CSe2 [P42/mnm], at 3 GPa
functional: HSE06+D3
theoretical band gap: 2.20 eV

Cd2Sn4Se5Te [P3m1]
functional: HSE06
remark: doubtful
theoretical band gap: 0.31 eV